DFT results

α-cristobalite SiO2(101) surface with 4.9 single silanol groups per nm², band of the symmetric Mo-Cl stretch of Cl bonded to Mo (one mode per cell) at the reacting site after the step O-MoCl4* + N2H4 → O-MoCl3(NHNH2)* + HCl (earlier: MoCl5 binds at O-H and loses Cl as HCl), slab model with a cell area of 1.6 nm² | r2SCAN+rVV10 (remark: not checked against measurements; the product may have lower forms; less sure, as it couples to atoms that were held) | infrared intensity (per cell, field normal to the surface): 3.5 km/mol
Si(100)-(2×1) with coadsorbed OH and H (one pair per dimer, all OH along one edge of the dimer row), band of the antisymmetric C-H stretch of CH3 bonded to Si (6 modes per cell) at the reacting site after the step O-H* + SiMe3(NMe2) → O-SiMe3* + HNMe2, slab model with a cell area of 1.2 nm² | r2SCAN+rVV10 (remark: not checked against measurements; the product may have lower forms) | infrared intensity (per cell, field normal to the surface): 17 km/mol